## orthorhombic AgSi2As3 in Cmc21
HSE06+D3 results
low-frequency dielectric constant: 13.3

## cubic TiOS in P213
r2SCAN+rVV10 results
computed E_gap: 1.61 eV